Compound & Symmetry & Case & Functional & Result \\
\hline
palladous bromide & P2$_{1}$/c, no. 14 & - & DFT (r2SCAN) & net magnetization 0.0 Bohr magnetons per atom \\
intermetallic CaMgAu$_{4}$ & F$\bar{4}$3m, no. 216 & - & DFT (r2SCAN) & mean atomic volume 20 Å³/atom \\
TcAlGe (technetium aluminum germanide) & I4mm, no. 107 & - & DFT (r2SCAN) & formation enthalpy -0.5 eV/atom \\
CaCu2Al & Pna21 & (310) surface & DFT (PBEsol) & E$_{vac}$ − E$_{F}$ 3.6 eV \\
zinc orthosilicate & I$\bar{4}$2d, no. 122 & - & DFT (r2SCAN) & elastic shear modulus 46.7 GPa; Young's modulus (Y) 127 GPa \\
Ga$_{26}$O$_{3}$N$_{21}$ & Pm, no. 6 & - & DFT (r2SCAN) & net magnetization 0.0 Bohr magnetons per atom \\
CaTiTeO$_{6}$ & P312, no. 149 & temperature: 300 & DFT (r2SCAN) & c-axis lattice thermal conductivity at room temperature from the Boltzmann transport equation with r2SCAN 4.37 W/(m·K) \\
BiGaO$_{3}$ (bismuth gallium oxide) & Cm, no. 8 & - & DFT (r2SCAN) & calculated band-gap energy 2.7 eV \\